DFT results

| compound | functional | remark | result |
|---|---|---|---|
| amorphous 42ZrO2·58TeO2 | r2SCAN+rVV10 | a learned potential made the glass | harmonic heat capacity at 500 K 0.466 kJ/(kg K); harmonic heat capacity at 600 K 0.480 kJ/(kg K) |
| amorphous 68SnO2·23ZnO·9HfO2 | r2SCAN+rVV10 | a learned potential made the glass | harmonic heat capacity at 100 K 0.161 kJ/(kg K); harmonic heat capacity at 150 K 0.238 kJ/(kg K); harmonic heat capacity at 200 K 0.298 kJ/(kg K); harmonic heat capacity at 250 K 0.343 kJ/(kg K); harmonic heat capacity at room temperature 0.376 kJ/(kg K); harmonic heat capacity at 400 K 0.418 kJ/(kg K) |
| amorphous Si69P17Ca14 oxide | r2SCAN+rVV10 | a learned potential made the glass | harmonic heat capacity at 500 K 0.946 kJ/(kg K); harmonic heat capacity at 600 K 1.01 kJ/(kg K) |
| a-In16As7Te22Se55 | r2SCAN+rVV10 | a learned potential made the glass | harmonic heat capacity at 500 K 0.259 kJ/(kg K); harmonic heat capacity at 600 K 0.260 kJ/(kg K) |
| a-B0.35Si0.33Al0.32O0.867N0.532 | r2SCAN+rVV10 | a learned potential made the glass | harmonic heat capacity at 100 K 0.232 kJ/(kg K); harmonic heat capacity at 150 K 0.396 kJ/(kg K); harmonic heat capacity at 200 K 0.544 kJ/(kg K); harmonic heat capacity at 250 K 0.672 kJ/(kg K); harmonic heat capacity at room temperature 0.781 kJ/(kg K); harmonic heat capacity at 400 K 0.947 kJ/(kg K) |
| amorphous Zn68In32 oxide | r2SCAN+rVV10 | a learned potential made the glass | harmonic heat capacity at 500 K 0.496 kJ/(kg K); harmonic heat capacity at 600 K 0.509 kJ/(kg K) |
| amorphous 41.5Ta2O5·21.1Al2O3·37.4GeO2 | r2SCAN+rVV10 | a learned potential made the glass | harmonic heat capacity at 100 K 0.152 kJ/(kg K); harmonic heat capacity at 150 K 0.226 kJ/(kg K); harmonic heat capacity at 200 K 0.286 kJ/(kg K); harmonic heat capacity at 250 K 0.332 kJ/(kg K); harmonic heat capacity at room temperature 0.368 kJ/(kg K); harmonic heat capacity at 400 K 0.417 kJ/(kg K) |
| amorphous In57Ge22Sn13Si8 oxide | r2SCAN+rVV10 | a learned potential made the glass | harmonic heat capacity at 500 K 0.473 kJ/(kg K); harmonic heat capacity at 600 K 0.490 kJ/(kg K) |
| amorphous W74B26 | DFT-r2SCAN | a learned potential made the glass | harmonic heat capacity at 500 K 0.169 kJ/(kg K); harmonic heat capacity at 600 K 0.172 kJ/(kg K) |
| amorphous 35.1La2O3·64.9HfO2 | r2SCAN+rVV10 | a learned potential made the glass | harmonic heat capacity at 100 K 0.142 kJ/(kg K); harmonic heat capacity at 150 K 0.202 kJ/(kg K); harmonic heat capacity at 200 K 0.245 kJ/(kg K); harmonic heat capacity at 250 K 0.276 kJ/(kg K); harmonic heat capacity at room temperature 0.297 kJ/(kg K); harmonic heat capacity at 400 K 0.323 kJ/(kg K) |
| amorphous 57.1TiO2·14.9Ta2O5·23.8GeO2·4.2Nb2O5 | r2SCAN+rVV10 | a learned potential made the glass | harmonic heat capacity at 500 K 0.555 kJ/(kg K); harmonic heat capacity at 600 K 0.577 kJ/(kg K) |
| Cu56Ca32B12 amorphous alloy | DFT-r2SCAN | a learned potential made the glass | harmonic heat capacity at 500 K 0.485 kJ/(kg K); harmonic heat capacity at 600 K 0.489 kJ/(kg K) |
| amorphous 56Bi2O3·44Ta2O5 | r2SCAN+rVV10 | a learned potential made the glass | harmonic heat capacity at 100 K 0.129 kJ/(kg K); harmonic heat capacity at 150 K 0.176 kJ/(kg K); harmonic heat capacity at 200 K 0.211 kJ/(kg K); harmonic heat capacity at 250 K 0.237 kJ/(kg K); harmonic heat capacity at room temperature 0.255 kJ/(kg K); harmonic heat capacity at 400 K 0.279 kJ/(kg K) |
| Fe77Ni9B14 amorphous alloy | DFT-r2SCAN | a learned potential made the glass; some cells are partly ordered | harmonic heat capacity at 100 K 0.235 kJ/(kg K); harmonic heat capacity at 150 K 0.330 kJ/(kg K); harmonic heat capacity at 200 K 0.385 kJ/(kg K); harmonic heat capacity at 250 K 0.418 kJ/(kg K); harmonic heat capacity at room temperature 0.439 kJ/(kg K); harmonic heat capacity at 400 K 0.464 kJ/(kg K) |
| amorphous 42ZnO·27SnO2·18WO3·13SiO2 | r2SCAN+rVV10 | a learned potential made the glass | harmonic heat capacity at 500 K 0.484 kJ/(kg K); harmonic heat capacity at 600 K 0.502 kJ/(kg K) |
| amorphous 41.8Al2O3·41.1TiO2·17HfO2 | r2SCAN+rVV10 | a learned potential made the glass | harmonic heat capacity at 500 K 0.733 kJ/(kg K); harmonic heat capacity at 600 K 0.767 kJ/(kg K) |
| amorphous 33.3Ga2O3·40SiO2·26.7WO3 | r2SCAN+rVV10 | a learned potential made the glass | harmonic heat capacity at 500 K 0.557 kJ/(kg K); harmonic heat capacity at 600 K 0.584 kJ/(kg K) |
| a-Si0.93Zr0.07O1.455N0.364 | r2SCAN+rVV10 | a learned potential made the glass; the cells have voids | harmonic heat capacity at 100 K 0.226 kJ/(kg K); harmonic heat capacity at 150 K 0.368 kJ/(kg K); harmonic heat capacity at 200 K 0.490 kJ/(kg K); harmonic heat capacity at 250 K 0.594 kJ/(kg K); harmonic heat capacity at room temperature 0.682 kJ/(kg K); harmonic heat capacity at 400 K 0.815 kJ/(kg K) |
| Mo38W18Ni13Si31 amorphous alloy | DFT-r2SCAN | a learned potential made the glass | harmonic heat capacity at 100 K 0.150 kJ/(kg K); harmonic heat capacity at 150 K 0.203 kJ/(kg K); harmonic heat capacity at 200 K 0.233 kJ/(kg K); harmonic heat capacity at 250 K 0.251 kJ/(kg K); harmonic heat capacity at room temperature 0.261 kJ/(kg K); harmonic heat capacity at 400 K 0.273 kJ/(kg K) |
| amorphous 69.9SnO2·9.3In2O3·10.9SiO2·9.8WO3 | r2SCAN+rVV10 | a learned potential made the glass | harmonic heat capacity at 500 K 0.447 kJ/(kg K); harmonic heat capacity at 600 K 0.464 kJ/(kg K) |
| a-Si0.66Zr0.19La0.15O1.497N0.285 | r2SCAN+rVV10 | a learned potential made the glass | harmonic heat capacity at 100 K 0.203 kJ/(kg K); harmonic heat capacity at 150 K 0.311 kJ/(kg K); harmonic heat capacity at 200 K 0.400 kJ/(kg K); harmonic heat capacity at 250 K 0.473 kJ/(kg K); harmonic heat capacity at room temperature 0.532 kJ/(kg K); harmonic heat capacity at 400 K 0.619 kJ/(kg K) |
| amorphous 45.6SnO2·43.3ZnO·11.1Ga2O3 | r2SCAN+rVV10 | a learned potential made the glass | harmonic heat capacity at 500 K 0.501 kJ/(kg K); harmonic heat capacity at 600 K 0.517 kJ/(kg K) |
| amorphous 29In2O3·46.5ZnO·24.5SnO2 | r2SCAN+rVV10 | a learned potential made the glass | harmonic heat capacity at 100 K 0.180 kJ/(kg K); harmonic heat capacity at 150 K 0.260 kJ/(kg K); harmonic heat capacity at 200 K 0.321 kJ/(kg K); harmonic heat capacity at 250 K 0.365 kJ/(kg K); harmonic heat capacity at room temperature 0.396 kJ/(kg K); harmonic heat capacity at 400 K 0.435 kJ/(kg K) |
| melt-quenched amorphous Si₁₈.₆Al₁₀.₂Mg₁₀.₂Sr₅.₃O₃₁.₂N₂₄.₅ | r2SCAN+rVV10 | a learned potential made the glass | harmonic heat capacity at 500 K 0.874 kJ/(kg K); harmonic heat capacity at 600 K 0.923 kJ/(kg K) |
| amorphous Si65N35 at 2.403 g/cm³ | r2SCAN+rVV10 | a learned potential made the glass | harmonic heat capacity at 100 K 0.230 kJ/(kg K); harmonic heat capacity at 150 K 0.397 kJ/(kg K); harmonic heat capacity at 200 K 0.534 kJ/(kg K); harmonic heat capacity at 250 K 0.641 kJ/(kg K); harmonic heat capacity at room temperature 0.724 kJ/(kg K); harmonic heat capacity at 400 K 0.839 kJ/(kg K) |
| amorphous Si44Se56 | r2SCAN+rVV10 | a learned potential made the glass | harmonic heat capacity at 500 K 0.419 kJ/(kg K); harmonic heat capacity at 600 K 0.425 kJ/(kg K) |
| amorphous C63H20Si10N7 at 2.733 g/cm³ | r2SCAN+rVV10 | a learned potential made the glass; the glass is under strong stress | harmonic heat capacity at 500 K 1.25 kJ/(kg K); harmonic heat capacity at 600 K 1.42 kJ/(kg K) |
| a-Si65C8N18O9 (ρ = 2.671 g/cm³) | r2SCAN+rVV10 | a learned potential made the glass | harmonic heat capacity at 500 K 0.908 kJ/(kg K); harmonic heat capacity at 600 K 0.952 kJ/(kg K) |
| amorphous 20.4Ta2O5·40.8TiO2·11.2Bi2O3·27.6TeO2 | r2SCAN+rVV10 | a learned potential made the glass | harmonic heat capacity at 500 K 0.409 kJ/(kg K); harmonic heat capacity at 600 K 0.423 kJ/(kg K) |
| amorphous Si52C23H18B7 at 1.902 g/cm³ | r2SCAN+rVV10 | a learned potential made the glass | harmonic heat capacity at 100 K 0.279 kJ/(kg K); harmonic heat capacity at 150 K 0.463 kJ/(kg K); harmonic heat capacity at 200 K 0.618 kJ/(kg K); harmonic heat capacity at 250 K 0.743 kJ/(kg K); harmonic heat capacity at room temperature 0.841 kJ/(kg K); harmonic heat capacity at 400 K 0.980 kJ/(kg K) |
| a-Ge30As12Sb13Te45 | r2SCAN+rVV10 | a learned potential made the glass | harmonic heat capacity at 500 K 0.237 kJ/(kg K); harmonic heat capacity at 600 K 0.238 kJ/(kg K) |
| a-In8Se56S36 | r2SCAN+rVV10 | a learned potential made the glass | harmonic heat capacity at 100 K 0.252 kJ/(kg K); harmonic heat capacity at 150 K 0.303 kJ/(kg K); harmonic heat capacity at 200 K 0.331 kJ/(kg K); harmonic heat capacity at 250 K 0.347 kJ/(kg K); harmonic heat capacity at room temperature 0.357 kJ/(kg K); harmonic heat capacity at 400 K 0.368 kJ/(kg K) |